Simulation summary

We ran r²SCAN on Mg4Ga5Sn (P4/mmm) and found that its bare Drude plasma energy is 8.31 eV, its smallest principal Drude plasma energy ħω_p is 6.99 eV, its lowest-energy plasmon is 13.15 eV, its localized surface plasmon resonance quality factor −ε_1/ε_2 at 633 nm is 1.4, its solar absorptivity of the opaque material is 13 % and its visible transmittance T_vis at a film thickness of 10 nm is 13 %.
When Sc4Ru2RhSn (R-3m) is calculated with r²SCAN, the bare Drude plasma energy is 3.84 eV, the smallest principal Drude plasma energy ħω_p is 3.55 eV, the lowest-energy plasmon is 13.35 eV, the localized surface plasmon resonance quality factor −ε_1/ε_2 at 633 nm is 0.09, the solar absorptivity of the opaque material is 43 % and the visible transmittance T_vis at a film thickness of 10 nm is 37 %.
We ran r²SCAN on V₆GaSi (Pm3̄) and found that its bare Drude plasma energy is 3.51 eV, its lowest-energy plasmon is 19.69 eV, its solar absorptivity of the opaque material is 37 %, its visible transmittance T_vis at a film thickness of 10 nm is 15 % and its absorptive part ε_2 of the interband dielectric function averaged from 800 to 2500 nm is 46.
When HfZr2Al (P4/mmm) is calculated with r²SCAN, the bare Drude plasma energy is 4.59 eV, the smallest principal Drude plasma energy ħω_p is 4.15 eV, the lowest-energy plasmon is 16.37 eV, the localized surface plasmon resonance quality factor −ε_1/ε_2 at 633 nm is 0.17, the solar absorptivity of the opaque material is 41 % and the visible transmittance T_vis at a film thickness of 10 nm is 26 %.
When Y₆C₄Te (Cmcm) is calculated with r²SCAN, the bare Drude plasma energy is 1.47 eV, the smallest principal Drude plasma energy ħω_p is 0.86 eV, the lowest-energy plasmon is 13.38 eV, the solar absorptivity of the opaque material is 62 %, the visible transmittance T_vis at a film thickness of 10 nm is 43 % and the hyperbolic spectral bandwidth Δ(ħω) is 0.02 eV.
We ran r²SCAN on Mg8Ga2Al (Immm) and found that its bare Drude plasma energy is 5.59 eV, its smallest principal Drude plasma energy ħω_p is 5.32 eV, its lowest-energy plasmon is 12.18 eV, its localized surface plasmon resonance quality factor −ε_1/ε_2 at 633 nm is 0.67, its solar absorptivity of the opaque material is 25 % and its visible transmittance T_vis at a film thickness of 10 nm is 10 %.
We ran r²SCAN on MgIn₁₉ (P4/mmm) and found that its bare Drude plasma energy is 8.27 eV, its smallest principal Drude plasma energy ħω_p is 7.81 eV, its lowest-energy plasmon is 11.10 eV, its localized surface plasmon resonance quality factor −ε_1/ε_2 at 633 nm is 2.7, its solar absorptivity of the opaque material is 10 % and its visible transmittance T_vis at a film thickness of 10 nm is 14 %.
When Sr2Ag5Al5 (Amm2) is calculated with r²SCAN, the bare Drude plasma energy is 3.12 eV, the smallest principal Drude plasma energy ħω_p is 3.01 eV, the lowest-energy plasmon is 10.72 eV, the localized surface plasmon resonance quality factor −ε_1/ε_2 at 633 nm is 0.10, the solar absorptivity of the opaque material is 40 % and the visible transmittance T_vis at a film thickness of 10 nm is 20 %.
When ZrNbNi₆ (P6̄m2) is calculated with r²SCAN, the bare Drude plasma energy is 2.95 eV, the smallest principal Drude plasma energy ħω_p is 2.66 eV, the lowest-energy plasmon is 10.43 eV, the solar absorptivity of the opaque material is 39 %, the visible transmittance T_vis at a film thickness of 10 nm is 10 % and the hyperbolic spectral bandwidth Δ(ħω) is 0.00 eV.
When MgPdAu₂ (P4/mmm) is calculated with r²SCAN, the bare Drude plasma energy is 5.67 eV, the smallest principal Drude plasma energy ħω_p is 4.26 eV, the localized surface plasmon resonance quality factor −ε_1/ε_2 at 633 nm is 0.81, the solar absorptivity of the opaque material is 34 %, the visible transmittance T_vis at a film thickness of 10 nm is 31 % and the hyperbolic spectral bandwidth Δ(ħω) is 0.00 eV.
We ran r²SCAN+rVV10 on BaPt₂Sb₂ (C2/m) and found that its bare Drude plasma energy is 3.80 eV, its smallest principal Drude plasma energy ħω_p is 3.08 eV, its lowest-energy plasmon is 11.96 eV, its solar absorptivity of the opaque material is 51 %, its visible transmittance T_vis at a film thickness of 10 nm is 36 % and its hyperbolic spectral bandwidth Δ(ħω) is 0.00 eV.
When YZn₃Al (I4mm) is calculated with r²SCAN, the bare Drude plasma energy is 6.15 eV, the smallest principal Drude plasma energy ħω_p is 5.87 eV, the lowest-energy plasmon is 13.21 eV, the solar absorptivity of the opaque material is 39 %, the visible transmittance T_vis at a film thickness of 10 nm is 27 % and the hyperbolic spectral bandwidth Δ(ħω) is 0.00 eV.
When La2Pd3Zn5 (Ibam) is calculated with r²SCAN, the bare Drude plasma energy is 3.56 eV, the smallest principal Drude plasma energy ħω_p is 3.28 eV, the lowest-energy plasmon is 11.51 eV, the localized surface plasmon resonance quality factor −ε_1/ε_2 at 633 nm is 0.69, the solar absorptivity of the opaque material is 32 % and the visible transmittance T_vis at a film thickness of 10 nm is 32 %.
We ran r²SCAN on Ca₂YZrAs₄ (P2/m) and found that its bare Drude plasma energy is 2.87 eV, its smallest principal Drude plasma energy ħω_p is 2.31 eV, its lowest-energy plasmon is 16.10 eV, its solar absorptivity of the opaque material is 61 %, its visible transmittance T_vis at a film thickness of 10 nm is 44 % and its hyperbolic spectral bandwidth Δ(ħω) is 0.00 eV.
We ran r²SCAN on Ti₂IrB₂ (P4/mbm) and found that its bare Drude plasma energy is 4.29 eV, its smallest principal Drude plasma energy ħω_p is 3.03 eV, its lowest-energy plasmon is 14.07 eV, its solar absorptivity of the opaque material is 44 %, its visible transmittance T_vis at a film thickness of 10 nm is 24 % and its hyperbolic spectral bandwidth Δ(ħω) is 0.00 eV.
When IrCu₂Ga₈ (C2/m) is calculated with r²SCAN, the bare Drude plasma energy is 5.79 eV, the smallest principal Drude plasma energy ħω_p is 3.82 eV, the lowest-energy plasmon is 14.96 eV, the localized surface plasmon resonance quality factor −ε_1/ε_2 at 633 nm is 0.28, the solar absorptivity of the opaque material is 29 % and the visible transmittance T_vis at a film thickness of 10 nm is 15 %.